{"compound": "TiSnPb2O6", "space_group": "I4/m, #87", "system": "+2% (100) biaxial strain", "method": "GGA-PBE", "energy relative to the unstrained cell [meV/atom]": 8.092, "mean in-plane stress, positive in tension [GPa]": 4.970}